DFT results

monoclinic ZrO2, boron substitutional on zirconium, relaxed off-site B, interstitial–vacancy-like configuration, defect charge -1 by DFT (PBEsol) => d(B–O) for the nearest O atom among the neighbours of B and of its original site 1.37 angstrom, stretching constant k(B–O) for the nearest O among atoms neighboring B or its starting site 24.9 eV/Å², d(B–O) for the 2nd closest O neighboring B or its starting site 1.38 angstrom, k_stretch(B–O) for the 2nd nearest O neighbouring B or its starting site 22.4 eV/Å², 3rd shortest B–O distance, counting neighbors of B and of its unrelaxed position 1.41 angstrom, stretching constant k(B–O) for the 3rd nearest O among atoms neighboring B or its starting site 19.3 eV/Å²
α-Ga2O3 [R-3c], B on Ga's site, neutral, B relaxed off the site by hybrid DFT (HSE06) => B–O distance for the 3 nearest O atoms among the neighbors of B and of its initial site 1.41 angstrom, B–O bond-stretching force constant k (3 closest O among the neighbours of B and of its original site) 17.9 eV/Å², distance r(B–O) to the 4th–6th closest O (counting the neighbours of B and those of its starting position) 2.87 angstrom, B–O bond-stretching force constant (4th to 6th closest O atoms among the neighbours of B and of its original site) -1.0 eV/Å²
ZnO, boron substitutional on zinc, q = +1 by DFT (PBEsol) => distance between B and its nearest O neighbour 1.53 angstrom, spring constant for stretching between boron and the closest oxygen atom 5.2 eV/Å², B–O distance (2nd to 4th nearest O atoms) 1.54 angstrom, bond-stretching force constant between boron and each of its 2nd to 4th closest oxygen atoms 4.0 eV/Å²
monoclinic HfO2, boron substitutional on hafnium, relaxed off-site B, interstitial–vacancy-like configuration, defect charge -1 by DFT (PBEsol) => distance r(B–O) to the 6th nearest O (counting atoms neighbouring B or its site before relaxation) 3.20 angstrom, B–O stretching force constant for the 6th nearest O among the neighbors of B and of its initial site -0.8 eV/Å², distance r(B–O) to the 7th–8th closest O (counting the neighbours of B and those of its starting position) 3.25 angstrom, B–O bond-stretching force constant (7th to 8th closest O atoms among the neighbours of B and of its original site) -0.7 eV/Å²
ZnInGaO4 [R3m], boron substitutional on zinc, ordered structure, +1 charge state by DFT (r2SCAN) => distance between B and its nearest O neighbour 1.54 angstrom, spring constant for stretching between boron and the closest oxygen atom 3.9 eV/Å², B–O distance (2nd to 4th nearest O atoms) 1.55 angstrom, bond-stretching force constant between boron and each of its 2nd to 4th closest oxygen atoms 2.8 eV/Å², interatomic distance r(B–O) to the 5th closest O atom 2.81 angstrom, B–O stretching force constant for the 5th nearest O atom -0.6 eV/Å²
wurtzite BeO, boron substitutional on beryllium, q = -1, with off-site relaxation of the boron atom by DFT (r2SCAN) => B–O distance for the 2 nearest O atoms among the neighbors of B and of its initial site 1.53 angstrom, B–O bond-stretching force constant k (2 closest O among the neighbours of B and of its original site) 9.9 eV/Å², 3rd shortest B–O distance, counting neighbors of B and of its unrelaxed position 1.57 angstrom, stretching constant k(B–O) for the 3rd nearest O among atoms neighboring B or its starting site 5.9 eV/Å², B–Be distance for the 2 nearest Be atoms among the neighbors of B and of its initial site 1.85 angstrom, B–Be bond-stretching force constant k (2 closest Be among the neighbours of B and of its original site) 9.6 eV/Å²